DFT results

With r2SCAN meta-GGA, we obtain for rock-salt SrO a position of the hole polaron level relative to the valence band edge of 1.32 eV, a self-trapping energy for holes of 0.36 eV and a depth of the self-trapped hole level on O of 1.32 eV. Calculations on Ba2ZnO3 (C2/c) with r²SCAN+rVV10 yield a position of the hole polaron level relative to the valence band edge of 0.82 eV and a self-trapping energy for holes of 0.37 eV. Calculations on CaZnSe2 (P-4m2) with r²SCAN+rVV10 yield a position of the hole polaron level relative to the valence band edge of 0.77 eV and a self-trapping energy for holes of 0.14 eV. With r2SCAN meta-GGA, we obtain for NaLaMgTeO6 (P21/m) a position of the hole polaron level relative to the valence band edge of 2.30 eV and a self-trapping energy for holes of 0.834 eV. With r2SCAN meta-GGA, we obtain for HgWO4 (C2/c) a position of the hole polaron level relative to the valence band edge of 0.66 eV, a self-trapping energy for holes of 0.07 eV and a depth of the self-trapped hole level on O of 0.66 eV. With r2SCAN meta-GGA, we obtain for Cs2Li2TiO4 (P-1) a position of the hole polaron level relative to the valence band edge of 1.52 eV and a self-trapping energy for holes of 0.60 eV. Calculations on Hf3SnO8 (P2) with r2SCAN meta-GGA yield a position of the hole polaron level relative to the valence band edge of 1.98 eV and a self-trapping energy for holes of 0.744 eV. Calculations on Al10Ge2O19 (Cmc21) with r2SCAN meta-GGA yield a position of the hole polaron level relative to the valence band edge of 2.58 eV and a self-trapping energy for holes of 1.10 eV. Calculations on H14SiC4N2F6 (P-1) with r²SCAN+rVV10 yield a position of the hole polaron level relative to the valence band edge of 3.63 eV and a self-trapping energy for holes of 1.33 eV. With r2SCAN meta-GGA, we obtain for MgSn2O5 (Cmcm) a position of the hole polaron level relative to the valence band edge of 2.09 eV, a self-trapping energy for holes of 0.78 eV and a depth of the self-trapped hole level on O of 2.09 eV. Calculations on Nd2Zr2O7 (Fd-3m) with r2SCAN meta-GGA yield a position of the hole polaron level relative to the valence band edge of 1.74 eV and a self-trapping energy for holes of 0.559 eV. With r2SCAN meta-GGA, we obtain for Ba2Sc2O5 (Pbam) a position of the hole polaron level relative to the valence band edge of 1.35 eV and a self-trapping energy for holes of 0.51 eV.